Computed values

Ti$_2$LiCl$_6$ (C2/m, #12)
functional: r²SCAN+U+rVV10
magnetisation: 0.18 T